{"compound": "Co9Ge4B2", "space_group": "I-42m, No. 121", "system": "S interstitial defect", "method": "r2SCAN", "ΔV on adding one S atom [Å^3]": 17.3, "net cell magnetic moment change ΔM for one added S atom [μB]": 2.23}
{"compound": "PbZr3O", "space_group": "Cmcm, No. 63", "system": "S interstitial defect", "method": "r2SCAN", "remark": "with one O atom pushed out of its site", "ΔV on adding one S atom [Å^3]": 27.8}